Calculations on Nb4H3Se2S6 in No. 194 with optB88-vdW yield a formation energy from the elements of -0.9 eV atom⁻¹.

With HSEsol, we obtain for Mg3CdS4 in No. 215 a magnetization M of 0.0 Bohr magnetons per atom.

With r2SCAN+U, we obtain for KNaMnO2 in C2/m a maximum local magnetic moment of 3.82 μB, a magnetization of 0.00 T and an energy advantage of parallel spin alignment over the best alternative arrangement of -121 meV per magnetic atom.

Calculations on germanium ditelluride in No. 122 with Boltzmann equation in r2SCAN yield a coherence fraction κ_C/(κ_P + κ_C) at 300 K from r2SCAN BTE calculations of 3.00 %, a r2SCAN Boltzmann-transport lattice thermal conductivity anisotropy (highest/lowest direction) at 300 K of 1.49, a lattice thermal conductivity along the least conductive direction at 300 K (BTE, r2SCAN) of 1.27 W/mK, an average frequency-normalised phonon broadening at 300 K at the r2SCAN level of 1.4 % and an average lattice thermal conductivity at 300 K (r2SCAN) of 1.48 W/mK.

Calculations on HfTe4 in No. 124 (temperature: 800) with Boltzmann equation in the hybrid HSE06 yield an average phonon linewidth as a percentage of frequency at 800 K from a BTE calculation at the HSE06 level of 3.52 % and a coherence (tunnelling) conductivity normalised to total κ_L at 800 K (HSE06 + BTE) of 7.20 %.

With r2SCAN+rVV10, we obtain for CaZnSe2 in No. 31 a shear elastic modulus of 29 GPa and an E of 72 GPa.

With GGA-PBEsol, we obtain for Hf3Ga2 in No. 127 a bulk elastic modulus of 131 GPa.

Calculations on Y4AuTe3 in No. 65 with r2SCAN+rVV10 yield a formation energy from the elements of -1.4 eV atom⁻¹.

Calculations on Ho4GaS3 in Pm-3m with GGA-PBEsol (remark: 4f moments left out) yield a magnetization M of 0.0 Bohr magnetons per atom.

Calculations on La3SiN in No. 62 with r2SCAN+rVV10, from the optical spectrum yield a free-carrier plasma energy of 2.43 eV.

With HSE06, we obtain for Ba4OF6 in No. 137 (temperature: 300) a lattice contribution to the thermal conductivity at 300 K, maximum over all directions (Boltzmann transport, HSE06) of 3.25 W/mK, a κ_L,avg (300 K, isotopically pure, BTE, HSE06) of 3.09 W/mK, a fraction of the scattering of heat-carrying phonons arising from four-phonon (4ph) processes in an HSE06 Boltzmann transport calculation at 300 K of 6.3 %, a κ-weighted median phonon MFP (HSE06, BTE, 300 K) of 39.5 nm, a lattice contribution to the a-axis thermal conductivity at 300 K (HSE06 + BTE) of 3.25 W/mK and a κ_lat along the b axis at 300 K from the phonon Boltzmann equation in HSE06 of 3.25 W/mK.

Calculations on Ti2Ni-type Mg2Pd with r²SCAN yield a shear elastic modulus of 32 GPa and an E of 84 GPa.

With r²SCAN, we obtain for Y6TeO12 in No. 148 (temperature: 300) a LTC in the direction of easiest heat flow at 300 K from the phonon Boltzmann equation at the r2SCAN level of 7.61 W/mK, an average lattice thermal conductivity κ_L at 300 K without isotope scattering (Boltzmann transport equation, r2SCAN) of 6.43 W/mK, a Γ_4ph/Γ_total of heat-carrying phonons at 300 K (r2SCAN, BTE) of 5.7 %, a mean free path above which phonons carry half of the heat at 300 K (Boltzmann transport, r²SCAN) of 49.7 nm, a lattice thermal conductivity κ_a at 300 K from r2SCAN BTE calculations of 5.83 W/mK and a b-axis κ_l at T = 300 K obtained by solving the BTE with the r²SCAN functional of 5.83 W/mK.

With r²SCAN, we obtain for Ruddlesden–Popper Sr3Ti2O7 in I4/mmm an energy released on reaction with ice of 0.53 eV per molecule and a first-step mass uptake from ice of 2.3 %.

With r²SCAN, we obtain for wolframite-type ScTaO4 in P2/c a LTC in the direction of easiest heat flow at 300 K from the phonon Boltzmann equation at the r2SCAN level of 11.90 W/mK.

With r²SCAN, we obtain for post-perovskite NaIrO3 a formation energy from the elements of -1.2 eV atom⁻¹.

With r²SCAN, we obtain for SrNi2(PO4)2·2H2O in No. 12 an energy of the first peak relative to the first inflection point of 5.0 eV.

With r2SCAN, for the best-conducting or the mean polarisation, we obtain for 211 MAX phase Hf2AlC (remark: above a zero of ε1 at 1.95 eV that is too damped to count) a lowest plasmon excitation energy (polarization-averaged or polarized along the best-conducting direction) of 17.76 eV.

With perturbation theory (r2SCAN), we obtain for AlThSbO6 in No. 149 an ε_∞ (AMSET input) of 3.7.

With r2SCAN+rVV10, we obtain for Ba2TeF2 (001) in No. 139 a specific surface energy of 0.7 J/m².

With linear response in r2SCAN, we obtain for Zr2Se in P63/mmc an electron-phonon coupling strength from r²SCAN with any correction for spin-orbit interaction of 0.31.

With r²SCAN, we obtain for In3Sb5O12 in No. 217 a magnetization M of 0.0 Bohr magnetons per atom.

With r²SCAN, we obtain for calcium monophosphide in No. 225 (remark: the magnetic order is undecided) a maximum local magnetic moment of 0.38 μB, a magnetization of 0.00 T, an absolute value of the spin polarization at E_F of 0.00 % and an energy advantage of parallel spin alignment over the best alternative arrangement of -2 meV per magnetic atom.

With r²SCAN, we obtain for Ti3N2 (150) in No. 71 a specific surface energy of 2.1 J/m².